Calculated properties

[r²SCAN+rVV10] dried amorphous SiO2, with strained, exposed Si and 1.4 free OH per nm², reaction Ru(tmm)(CO)3 → Ru(tmm)(CO)2* + CO (Ru(tmm)(CO)3 = tricarbonyl(trimethylenemethane)ruthenium), 1.45 nm² cell (remark: this method missed its lab check on barriers; a lower path may exist; one patch of a glass that a learned potential made; the slab has a lower form): transition-state energy relative to the adsorbed state = 1.85 eV, ETS − E(separated reactants) = 1.14 eV
[HSE06-D3(BJ)//r²SCAN+rVV10] (0001)-oriented β-Si3N4 surface exposing 6.0 Si-H sites/nm² and 6.0 NH sites/nm², reaction RuO4 → RuO4(H)* (in which the surface's Si-H bond parts, with what it took from the surface in brackets), slab cell with a surface area of 1.50 nm² (remark: r2SCAN+rVV10 missed its lab check on barriers; an electron probably moves on adsorption; the path was followed in a higher electronic state): transition-state energy relative to the adsorbed state = 0.35 eV
[HSE06-D3(BJ)//r²SCAN+rVV10 with a ωB97M-V cluster correction] Ge(100)-2×1 covered by OH and H (one each per dimer), same-side OH arrangement along the dimer row, reaction O-H* + MoO2Cl2 → O-MoO2Cl* + HCl (first ligand exchange), lateral cell area of 1.28 nm² (remark: r2SCAN+rVV10 missed its lab check on barriers): forward reaction barrier from the adsorbed state = 0.74 eV, saddle-point energy relative to the separated reactants = -0.59 eV, ΔE‡_rev (adsorbed products) = 0.26 eV, overall energy barrier including desorption (largest rise from any state to a later one) = 0.74 eV
[optB88-vdW//r²SCAN+rVV10] bare Mo(110) surface, reaction C4H4N* + H2 → pyrrole + H* at a full inhibitor layer of pyrrole (bound by pyrrole → C4H4N* + ½ H2; 4.6 per nm²), slab cell with a surface area of 1.54 nm² (remark: r2SCAN+rVV10 missed its lab check on layers' densities and losses; a higher saddle may lie on the way): transition-state energy relative to the adsorbed state = 0.80 eV, ETS − E(separated reactants) = 0.70 eV, largest on-path barrier, referenced to a local minimum along the path = 1.35 eV